{"compound": "ferroelectric Pca2_1 Hf0.5Zr0.5O2(001) film sandwiched between Ta-terminated TaN(111) electrodes under short-circuit conditions", "system": "8 cation planes thick, ordered alloy, rock-salt TaN strained to fit the film, abrupt single-domain model, polarization counted from cubic fluorite, with 1 O removed for each outermost cation at its top interface, polarized toward the top interface", "method": "PBEsol on r2SCAN+rVV10 geometries", "remark": "not checked against measurements; an electrode reconstructed; an electrode reconstructed in the reference capacitor; includes any change in the interface's reconstruction", "energy change from the stoichiometric interface (relative to O2 at 0 K, uncorrected) [eV per O removed]": 4.85}
{"compound": "short-circuited Mo(110)/ZrO2(001)/Mo(110) capacitor with a polar Pca2_1 film", "system": "8 cation planes thick, bcc Mo strained to fit the film, abrupt single-domain model, polarization counted from cubic fluorite, with 1 O removed for each outermost cation at its top interface, polarized toward the top interface", "method": "r2SCAN+rVV10", "remark": "not checked against measurements; an energy is sensitive to the k-mesh; includes any change in the interface's reconstruction", "energy change from the stoichiometric interface (relative to O2 at 0 K, uncorrected) [eV per O removed]": 4.78}
{"compound": "a shorted capacitor of polar (Pca21) Hf0.5Zr0.5O2 (111) between Rh(111) electrodes", "system": "6 cation planes thick, ordered alloy, fcc Rh strained to fit the film, abrupt single-domain model, polarization counted from cubic fluorite, with 1/2 O removed for each outermost cation at its top interface, polarized toward the top interface", "method": "r2SCAN+rVV10", "remark": "not checked against measurements; includes any change in the interface's reconstruction", "energy change from the stoichiometric interface (relative to O2 at 0 K, uncorrected) [eV per O removed]": 3.41}